bulk RhAl in the CsCl structure, free of defects, tensile strain along the normal of (111), 0 K, laterally clamped with no shear, minimum cell that admits no slip / DFT (r2SCAN) / mean lateral stress at maximum σn, tensile stresses positive 20.5 GPa
bare (0001)-oriented slab of hexagonal La₂O₃, C atom (in C2H5S; bonded to 2 H, C and S) of reacted EtSH (split into C2H5S (on La) and H (on O)), θ = 0.83 nm⁻² / HSE06 ΔSCF on r²SCAN+rVV10 geometries (remark: its lab check passed, but had no case like this; other products may be lower; a little less sure, as it converged slowly) / EB(C 1s) (adsorbate-free surface E_vac = 0, calibrated to one experimental line) 289.56 eV
rearranged form of fluorinated β-Ga2O3(010), with terminal F and bridging F, recoil ejection of O from the surface, PKA: O, 3 O-Ga bonds to the surface, depth 1.75 Å below the highest atom, recoil energy 12.45 eV at polar angle 50° from the outward normal, random unblocked azimuth, 1.37 nm² cell, 0 K, single MD trajectory / r²SCAN molecular dynamics / local magnetic moment in the atomic spheres of the O at 6.87 fs 0.00 Bohr magnetons / local magnetic moment in the atomic spheres of the O at 14.79 fs 0.47 Bohr magnetons / local magnetic moment in the atomic spheres of the O at 25.26 fs 1.19 Bohr magnetons / local magnetic moment in the atomic spheres of the O at 36.03 fs 1.35 Bohr magnetons / local magnetic moment in the atomic spheres of the O at 48.69 fs 1.46 Bohr magnetons / local magnetic moment in the atomic spheres of the O at 66.17 fs 1.55 Bohr magnetons
gas-phase dissociative ionization e⁻ + GeH3(hmds) → GeH2(hmds)⁺ + H + 2 e⁻, hmds: bis(trimethylsilyl)amido / ωB97M-V//ωB97X-D3(BJ) (remark: not checked against measurements) / reaction threshold energy from thermochemistry at 0 K 9.67 eV
alpha-Al₂O₃ [R3̄c, rhombohedral], Hf_Al-Zr_Al complex, charge +1, spin 1/2, about C3 symmetry, nucleus: Al with 6 O at 1.81 to 1.99 Å, 2.93 Å from the atom with the most spin, mean of 3 alike / DD-PBE0 on HSE06 geometries / quadrupole coupling constant CQ(²⁷Al) 2.42 MHz / N↑ − N↓ in the atom's Voronoi cell 0.002 electrons
F-43m BP with [Te_P] = 1.3×10²¹ cm⁻³ (3.12% of P sites), without spin-orbit coupling, periodic arrangement of neutral dopant atoms, undoped bulk r2SCAN cell dimensions / HSE06 on r²SCAN geometries (remark: not checked against measurements) / number of free electrons per dopant atom 1 / calculated Eg (undoped host) 1.961 eV
m-ZrO₂, Al_Zr-N_O complex, charge +1, spin 1/2, on the O site with 3 Zr at a mean 2.09 Å, about C1 symmetry, nucleus: O with 3 Zr at 2.11 to 2.23 Å and 1 Al at 2.41 Å, 2.7 Å from the atom with the most spin / hybrid DFT (HSE06) (remark: this charge is never the stable one) / integrated p spin density inside the atomic PAW sphere 0.018 electrons
SiO₂/Si₃N₄ stack, Si dangling bond (backed by two N and one O) with As in place of the Si (charge -2; at the interface; nearest its centre are As at 0.0 Å, N at 1.8 Å and O at 1.9 Å) in a stack / PBEsol on HSE06 geometries (remark: atoms' shifts narrowly missed their lab check; one small model of the interface) / defect-induced O 1s BE shift in the initial-state approximation (one atom, 3.1 Å from the defect center) -1.47 eV / defect-induced Si 2p BE shift in the initial-state approximation (one atom, 3.1 Å from the defect center) -2.03 eV / defect-induced O 1s BE shift in the initial-state approximation (one atom, 3.2 Å from the defect center) -1.04 eV / mean initial-state Si 2p core-level shift (CLS) in binding energy due to the defect for 2 atoms at 3.3 Å from its centre -1.40 eV / defect-induced O 1s BE shift in the initial-state approximation (one atom, 3.4 Å from the defect center) -1.11 eV / initial-state ΔBE(O 1s) due to the defect (single atom, lower ΔBE of 2 site types 3.6 Å from defect center) -1.13 eV
ordered Hf₀.₅Zr₀.₅O₂ [Pc, monoclinic], La_Zr-La_Zr complex, polar orthorhombic phase, Hf and Zr in alternate (001) planes, charge -1, spin 1/2, about C1 symmetry, nucleus: Hf with 7 O at 2.00 to 2.36 Å, 2.08 Å from the atom with the most spin / PBEsol on HSE06 geometries (remark: this charge is never the stable one) / N↑ − N↓ in the atom's Voronoi cell -0.007 electrons
(001) SrTiO₃/SrZrO₃ perovskite SL, 1/3 period, free-standing, monoclinic Pc, apc ≤ bpc / DFT (LDA) (remark: not checked against measurements) / length of lattice vector a 4.020 Å / cell length b 4.020 Å / lattice parameter c 4.000 Å / cell volume divided by the number of formula units 64.64 Å³ / mean interoctahedral B–X–B bond angle 157.2 degrees / maximum deviation of the cell angles from 90° 0.1 degrees
bare Ru(0001) slab, surface Ru atom (bonded to 9 Ru, and to C of the adsorbate; 0.1 Å above the adsorbate-free surface's top heavy atom) beside intact adsorbed Co(CO)3(NO), θ = 0.99 nm⁻² / r²SCAN ΔSCF on r²SCAN+rVV10 geometries (remark: its lab check passed, but had no case like this; partly dissociated, with a bond stretched by over 18%) / Ru 3d5/2 BE (vs. EF, one-point calibration to experiment) 279.72 eV / EB(Ru 3d5/2) − EB(substrate Ru 3d5/2) -0.28 eV / initial-state term of ΔEB(Ru 3d5/2) relative to the substrate line -0.26 eV / final-state relaxation term in BE(Ru 3d5/2) − BE(substrate Ru 3d5/2) -0.02 eV
amorphous In-Ga-Zn oxide (In:Ga:Zn = 3:1:1), O atom (bonded to 3 In and 1 Zn; 3.68 Å from the defect) at an O vacancy with one H 3.9 Å away (charge +1; as H on metal; the missing O was bonded to 1 In and 3 Zn; the metals nearest to the vacant site are Zn at 2.0 Å, Zn at 2.1 Å, Zn at 2.4 Å, In at 2.5 Å and In at 3.0 Å) / DFT (r2SCAN) (remark: such values missed their lab check; a learned potential made the glass) / ¹⁷O NMR quadrupolar coupling parameter C_Q 1.89 MHz / EFG asymmetry parameter η 0.62
the reaction SiHCl3* → SiHCl2* + Cl* on Si-terminated TaSi2(10-12) precovered with 3.9 N(CH3)2 per nm², 1.53 nm² cell / rev-vdW-DF2 (remark: this method missed its lab check on clean surfaces' barriers; the barrier may be too low, as DFT didn't follow the whole path) / energy barrier for the surface reaction from the adsorbed initial state 1.12 eV / transition-state level on the energy profile, with the gas-phase reactant as zero 0.78 eV
cubic Ge [Fd3̄m, cubic], W_Ge at the 90° Shockley partial, Burgers vector 1/6⟨112⟩, line along ⟨110⟩, glide plane (111), core structure: glide set, with the double-period reconstruction, one defect per 16.1 Å of line / DFT (r2SCAN) / W nearest-neighbour distance at the dislocation core (q = -1) 2.39 Å / net atomic charge of W at the dislocation core from Löwdin population analysis, charge state -1 0.42 e / local magnetic moment of W at the dislocation core, charge state -1 (Hirshfeld partitioning) 0.81 Bohr magnetons / separation between the most favourable binding site and the centre of the dislocation core in charge state -1 0.2 Å / Voronoi excess volume, before segregation, of its most favourable core site at charge -1 2.6 %
a-GaZnO (Ga:Zn = 2:1), O atom (bonded to 2 Ga; 3.75 Å from the defect) at an O vacancy (charge 0; the missing O was bonded to 2 Ga and 1 Zn; nearest metals Ga at 1.4 Å, Ga at 1.7 Å, Zn at 2.3 Å, Ga at 3.1 Å and Ga at 3.1 Å) / LAK on r²SCAN geometries (remark: such values missed their lab check; a learned potential made the glass) / ¹⁷O NMR quadrupolar coupling parameter C_Q -5.32 MHz
cubic ordered In₀.₂₅Al₀.₇₅P [P4̄3m, cubic], Be_Al defect, alloy with an ordered atomic arrangement / hybrid DFT (HSE06) (remark: not checked against measurements) / highest stable charge state 0.00 e / lowest value of q among the stable charge states -1 e
inward diffusion of O at the Si-terminated C49-TiSi2(021) surface, axes a < c < b, the most weakly bound atom of an adsorbed layer of 9.8 O atoms/nm² (8 per cell), with the others left on the surface, from its most stable site up to 2.37 Å deep to that 2.37 to 4.73 Å deep / r²SCAN+rVV10 on rescaled rev-vdW-DF2 geometries (remark: not checked against measurements; the real surface would probably be partly covered by its own adatoms; the layer reconstructs the surface, and other reconstructions may be lower; a whole plane shifted sideways, so it may depend on the slab's size; metastable, as a structure with another adatom moved lies over 1 eV lower) / overall activation barrier Ea (not ZPE-corrected) 1.83 eV
orthorhombic HfO₂ [Pca2₁, orthorhombic], C_O-C_O complex, charge +1, spin 1/2, on the O site with 4 Hf at a mean 2.18 Å and the O site with 4 Hf at a mean 2.18 Å, about C1 symmetry, nucleus: Hf with 5 O at 2.03 to 2.22 Å and 2 C at 2.23 to 2.26 Å, 2.23 Å from the atom with the most spin / DD-PBE0 on HSE06 geometries (remark: the electron may be partly the host's own) / N↑ − N↓ in the atom's Voronoi cell 0.120 electrons
HNEtMe adsorbed on Si(111), with one H on each top Si atom, undissociated, 0.87 molecules/nm² / HSE06-D3//r²SCAN+rVV10 (remark: not checked against measurements) / electronic adsorption energy ΔE_ads, exothermic negative -0.33 eV
bilayer of α-In2Se3-type Ga2Te3 (fourfold side down) sliding from AbBcA BcCaB to AbBcA CaAbC stacking, sites labeled bottom to top, uppercase for anions and lowercase for cations / r²SCAN+rVV10 (remark: a layer's own planes slip at some shifts, so it may keep its form only by symmetry) / a (fixed at the monolayer value) 4.093 Å
cubic Nb [Im3̄m, cubic], Al_Nb at the 1/2⟨111⟩ edge dislocation, b = 1/2⟨111⟩, line direction ⟨112⟩, slip plane (110), defect spacing of 8.0 Å along the line / r²SCAN on PBEsol geometries (remark: this method missed its lab check in other metals) / defect–dislocation binding energy, positive for attraction 0.29 eV
the aqueous cleavage of the Si-O bond of Si(OH)3-OH by water, 6 further explicit waters, in pure water, an alternative to the lowest path found, associative path / ωB97M-V/C-PCM//B3LYP-D4 (remark: this method missed its lab check) / ΔG‡(25 °C, largest rise from reactants or any earlier minimum) 88.5 kJ/mol
4H-SiC, As_Si-Hᵢ complex, cubic-like Si lattice site (k), N↑ − N↓ = 1 at charge +1 and 0 at charge 0 (moments in μB), local-minimum but not lowest-energy structure at charge 0 / DD-r²SCAN (remark: one charge is never the lowest (negative U)) / mass-weighted displacement ΔQ between charge states +1 and 0 1.38 amu^½ Å / max. atomic displacement, +1/0 0.25 Å
polar orthorhombic Hf₀.₅Zr₀.₅O₂ (space group 29) with cation-site Gd at 12.5% and compensating O vacancies on 3.12% of the O sublattice, (111) growth plane, -2% biaxial strain, disorder represented by a single quasi-random Hf₁₄Zr₁₄Gd₄O₆₂ supercell / HSE06 on r²SCAN+rVV10 geometries (remark: not checked against measurements; 4f levels left out) / calculated Eg (counting any defect levels) 5.32 eV
cubic W [Pm3̄n, cubic], Cl at a vacancy trap site, energetically most favorable W site, Cl adjacent to 8 W / DFT (r2SCAN) / minimum Cl-W distance 2.46 Å / distance from Cl to the nearest ideal W lattice site (vacant) 0.72 Å
reaction Ni(EtCp)2* + H* → Ni(EtCp)* + EtCpH* on Al-terminated NiAl(100), EtCpH: 1-ethylcyclopentadiene / optB88-vdW//rev-vdW-DF2 (remark: this method puts whole depositions too far uphill) / energy of reaction with all species adsorbed separately -3.36 eV
reaction chd* → cyclo[CH2CHCHCHCHCH]* + H* on Ir(111) precovered with 2.5 Me-amd per nm², 1.61 nm² cell, Me-amd: N,N'-dimethylacetamidinate, chd: 1,3-cyclohexadiene / RPBE//rev-vdW-DF2 (remark: the clean surface's cell may differ in width) / TS energy shift, covered minus clean surface, gas-referenced 2.15 eV
amorphous multicomponent oxide with In, Ga and Zn cations in a mole ratio of 1:3:2, Ga atom (neighbours O at 1.83, 1.86 and 1.96 Å; H at 1.56 Å; nearest metal Ga at 2.90 Å; 1.56 Å from the defect) at an O vacancy holding two H (charge +2; as one H on metal and a hydroxyl; the missing O was bonded to 2 Ga and 2 Zn; nearest metals Zn at 1.5 Å, Ga at 1.9 Å, Zn at 2.2 Å, Ga at 2.3 Å and Ga at 3.3 Å) / LAK ΔSCF on r²SCAN geometries (remark: not checked against measurements; a learned potential made the glass; without the cell's charged background, about 0.2 eV higher per unit of positive charge) / Ga 2p core-level binding energy shift relative to the Ga average in the defect-free film 0.53 eV
α-cristobalite SiO2(101) with 4.9 single silanols per nm², gain peak (mostly the C-H stretch of CH3 bonded to N) in the infrared difference spectrum (after less before, reacting groups only, field normal to the surface, 20 cm-1 line width) of the step Hf-O-H* + Hf(NMe2)4 → Hf-O-Hf(NMe2)3* + HNMe2 (earlier: HfCl4 binds at O-H and loses Cl as HCl, then H2O replaces the grafted group's Cl with OH, releasing HCl (three times)), 1.6 nm² cell / r²SCAN+rVV10 (remark: such values missed their lab check in r2SCAN+rVV10; the product may have lower forms) / wave number (harmonic) 3009 cm⁻¹
Zn₂SiO₄ (amorphous), reaction Si-O + H2 → Si-H + H-O of one molecule with one Si-O bond, single bond site chosen for a low-lying transition state (Si–O, 1.6 Å), Si attacked with 4 O bonded, O leaving with 1 Si and 1 Zn bonded at 109° to the bond, in the final (product) state / r²SCAN+rVV10 (remark: a learned potential made the glass; other bonds change too; reducing the cations instead may be far more favourable) / Bader effective charge of the Si being attacked 3.11 e / Bader charge q(O) of the leaving atom -1.29 e / QTAIM charge of the molecule's attacking H atom -0.68 e / net atomic charge of the transferred H from Bader analysis 0.64 e
Co(acac)3 adsorbed on Si-terminated CoSi2(111) precovered with 2.0 acac per nm², 1.49 nm² cell, acac: acetylacetonate / optB88-vdW//rev-vdW-DF2 (remark: the same calculation in rev-vdW-DF2 missed its lab check on clean surfaces; it binds differently on the clean surface) / change in adsorption energy relative to the clean surface (positive = weaker binding) -0.22 eV
vapor-phase oxidative addition (OA) step IrH(PF₃)₃ + SiH₄ → IrH₂(SiH₃)(PF₃)₃ / ωB97X-D3(BJ) / Hirshfeld atomic charge q(Ir) in the product -0.19 e